DFT results

We ran r2SCAN on USc₃Li₃Se₈ (space group R3̄m, rhombohedral) and found that its V/N is 23 Å³ per atom.

We ran r2SCAN on In5Ga6Sn (space group C2/m) and found that its In 5s contribution to N(EF) in states per eV per In atom is 0.12, its In 5p contribution to N(EF) in states per eV per In atom is 0.23, its Ga 4s contribution to N(EF) in states per eV per Ga atom is 0.11, its Ga 4p contribution to N(EF) in states per eV per Ga atom is 0.29, its Sn 5s contribution to N(EF) in states per eV per Sn atom is 0.087 and its Sn 5p contribution to N(EF) in states per eV per Sn atom is 0.34.

When Mg2PtGe2 (space group C2/m) is calculated with r2SCAN, the L* is 76, the a* is 1, the CIE b* is -2 and the metric chroma C*ab is 2.

When TlAg3ZrSe4 (space group P-43m) is calculated with r2SCAN+rVV10, the calculated energy gap is 2.0 eV.

When PbZnUO5 (space group C2/c) is calculated with r2SCAN, the m*_DOS (electrons) is 11 m₀, the effective density of states at the conduction band edge at room temperature is 8.6e+20 cm⁻³, the splitting between the lowest and second-lowest conduction bands is 0.00 eV, the hole effective mass is 4.2 m₀, the mdh* is 8.8 m₀ and the effective density of states in the valence band at room temperature is 6.5e+20 cm⁻³.

When Pt₅Rh₅Co₂ (space group C2/m, monoclinic) is calculated with r2SCAN, the G is 113 GPa, the Young's modulus (Y) is 294 GPa, the Poisson's coefficient ν is 0.30, the calculated density is 15.8 g cm⁻³, the K is 244 GPa and the Ranganathan–Ostoja-Starzewski anisotropy index is 0.43.

We ran r2SCAN on Sn₂Zn₃Au₂ (space group P6₃/mmc, hexagonal) and found that its σ_abs/V for a small spherical nanoparticle in water at λ = 400–700 nm is 11 μm²/μm³ and its σ_abs/V for a small spherical nanoparticle in water at λ = 700–1350 nm is 3.5 μm²/μm³.

When PbMnO₃ (lead manganite) (space group Pm3̄m, cubic) is calculated with r2SCAN+U, the EFG tensor eigenvalue Vzz for Pb is 0.00 ×10²¹ V/m², the EFG tensor eigenvalue Vzz for Mn is 0.00 ×10²¹ V/m², the EFG tensor eigenvalue Vzz for O is 10.2 ×10²¹ V/m², the EFG asymmetry parameter η at the O site is 0.00, the O quadrupolar coupling magnitude is 6.34 MHz and the O NQR frequency ν_NQR (highest line) is 1.90 MHz.